Simulation summary

## VNiSb [Pnma], on the lattice of VNiAs
DFT (PBEsol) results
electronic density of states near the Fermi level (within about 0.4 eV): 0.852 states/eV per atom

## FeGa4Al [I4/mcm, no. 140], +1% uniaxial strain along [110]
r2SCAN meta-GGA results
electronic density of states near the Fermi level (within about 0.4 eV): 0.397 states/eV per atom
electron spin polarization in an energy window around EF: -32.93 %
maximum local spin moment: 1.600 Bohr magnetons

## Ag8CuBi3 [P3m1, no. 156]
r2SCAN meta-GGA results
remark: doubtful
electronic density of states near the Fermi level (within about 0.4 eV): 0.345 states/eV per atom

## CrPt9Ag2 [P4/mmm, no. 123], no spin
HSE03 results
electronic density of states near the Fermi level (within about 0.4 eV): 0.854 states/eV per atom